Within TASK, interstitial H near the interface of SiO2 on Si(110) (0.2 Å into the Si from interface 1, bonded to 1 Si at charge +1, bonded to 1 Si at charge -1) (remark: one site in one model; one charge is only metastable; the same calculation in HSE06 missed its lab check) is found to have a +1/0 trap level above the silicon valence band edge of 1.17 eV.

H interstitial near the Si(001) interface with Si$_3$N$_4$ (1.6 Å into the Si from interface 2, bonded to 2 Si at charge +1, bonded to 1 Si at charge -1) was studied in DFT-r2SCAN (remark: one site in one model; a metastable level in HSE06; the same calculation in HSE06 missed its lab check), where its 0/-1 trap level above the silicon valence band edge equals 0.74 eV.

Within HISS, a dangling bond on a Si atom bound to one O and two other Si atoms in the vicinity of the interface of HfO$_2$-capped nitrided SiO$_2$ on Si(001) (0.4 Å into the Si from interface 4, the lower (001) face of Si against SiO2) (remark: one site in one model; the same calculation in HSE06 failed its lab check) is found to have a +1/0 trap level above the silicon valence band edge of 0.34 eV.

interstitial H near the interface of Si4O5N2 on Si(001) (1.3 Å into the Si from interface 1, bonded to 1 Si at charge +1, bonded to 1 Si at charge -1) was studied in DFT-HSE06 (remark: one site in one model; one charge is only metastable; includes a wider rearrangement of the stack; a lower state of another sort isn't counted; not converged with the cell's size; its depth differs with its charge; this method missed its lab check), where its 0/-1 trap level above the silicon valence band edge equals -0.23 eV, its trap level depth E$_c$ − E$_t$ for the 0/-1 transition, relative to E$_c$ of silicon equals 1.35 eV, its trap energy E$_T$ − E$_V$ for the 0/-1 transition, with respect to the a-Si$_4$O$_5$N$_2$ valence band equals 2.27 eV and its depth of the (0/-1) defect level below the conduction band edge of amorphous Si$_4$O$_5$N$_2$ equals 3.73 eV.

an O vacancy with added H near the interface of HfO2 on Si(001) (0.3 Å into the amorphous HfO2 from interface 1, the upper (001) face of Si against HfO2) was studied in TASK (remark: one site in one model; a metastable level in HSE06; the same calculation in HSE06 missed its lab check), where its 0/-1 trap level above the silicon valence band edge equals 0.46 eV.